Simulation summary

Formula & Symmetry & Method & Result \\
\hline
La2RhGe2 & C2/m & r2SCAN & V/N 24.3 Å³ per atom \\
LaRuAl4Ge2 & P4/mmm & r2SCAN & elastic tensor component C11 178 GPa; elastic tensor component C12 65.8 GPa; elastic tensor component C13 61.2 GPa; elastic tensor component C33 154 GPa; elastic tensor component C44 56.0 GPa; elastic tensor component C66 55.1 GPa \\
NaSbP2S6 & P21 & r2SCAN & elastic tensor component C44 14.1 GPa; elastic tensor component C55 11.6 GPa; elastic tensor component C66 11.0 GPa; elastic tensor component C15 2.3 GPa; elastic tensor component C25 0.3 GPa; elastic tensor component C35 2.5 GPa \\
CaRh2Sb2 & P4/nmm & r2SCAN & bulk modulus 103 GPa \\
Pd8CuGe2 & Immm & r2SCAN & real dielectric function ε1(633 nm) -8.8; dielectric loss factor ε″ at 633 nm wavelength 19 \\
LiBaGdO3 & Cmcm & r2SCAN & main component Vzz of the EFG tensor at Li -0.097 ×10²¹ V/m²; lithium electric field gradient (EFG) asymmetry parameter 0.09; size of the Li NMR quadrupolar coupling CQ 0.094 MHz; Li NQR frequency ν_NQR (highest line) 0.047 MHz; main component Vzz of the EFG tensor at Ba -4.55 ×10²¹ V/m²; barium electric field gradient (EFG) asymmetry parameter 0.81 \\
NaOsCl6 & R-3 & r²SCAN+rVV10 & effective mass of electrons 3.70 m₀ \\
Cs2CaCu2Cl6 & C2/m & r²SCAN+rVV10 & formation energy per atom -1.86 eV per atom \\
K2HgO2 & I4/mmm & r2SCAN & formation energy per atom -1.20 eV per atom \\
potassium tetraperoxotantalate(V) & I-42m & r2SCAN & main component Vzz of the EFG tensor at Ta -27.5 ×10²¹ V/m²; tantalum electric field gradient (EFG) asymmetry parameter 0.00; size of the Ta NMR quadrupolar coupling CQ 2108 MHz; Ta NQR frequency ν_NQR (highest line) 452 MHz \\
HfMn2SiC & Cmcm & r2SCAN & EF-referenced center of mass of the occupied C 2p partial DOS -4.28 eV \\
La3YBi2 & P-4m2 & r²SCAN+rVV10 & V/N 33.6 Å³ per atom \\
C16H22N2O20P4Zn3 & P-1 & r²SCAN+rVV10 & 2p-projected electron count per C site in the occupied bands 2.7; centroid of the occupied C 2p PDOS (E_VBM = 0) -5.15 eV; 3p-projected electron count per P site in the occupied bands 1.3; centroid of the occupied P 3p PDOS (E_VBM = 0) -5.52 eV; 2p-projected electron count per O site in the occupied bands 5.0; centroid of the occupied O 2p PDOS (E_VBM = 0) -3.41 eV \\
Ni2PdSe2 & I4/mmm & r2SCAN & D(EF) 0.57 per eV per atom \\
Cu6TiGeS8 & F-43m & r2SCAN & V/N 18.2 Å³ per atom \\
Ti2VRu3 & P4/mmm & r2SCAN & average partial charge on titanium by Bader partitioning 1.45 e; average partial charge on vanadium by Bader partitioning 1.09 e; average partial charge on ruthenium by Bader partitioning -1.33 e \\